DFT results

A nearest-neighbor Mn_{Ga}–Si_{Ga} pair in GaN (charge 0, spin 5/2, about Cs symmetry, nucleus: Mn with 4 N at 2.07 to 2.13 Å, part of the defect and with the most spin) was studied in HSE (remark: not checked against measurements), where its quadrupole coupling eQVzz/h of ⁵⁵Mn equals 19.1 MHz and its field-gradient asymmetry η equals 0.08.